DFT results

Formula, Case, Method, Remark, "Defect segregation energy, E_seg, from the CuAl₂ bulk to the boundary (negative for attraction) [eV]"
diffusion of the Al vacancy along the coincidence interface of Al-terminated θ-CuAl2(001) with N-terminated WC-type TaN(0001), "matched at 3:15 surface cells, rotated by 15°, TaN strained by 0.1% and -3.7%", PBEsol, the same calculation in r2SCAN missed its lab check; an idealized interface, -0.92
diffusion of the pair of substitutional Ru and a vacancy on Cu sites along the (112)[1-10] symmetric tilt grain boundary in θ-CuAl2, -, r2SCAN, not checked against measurements, -1.57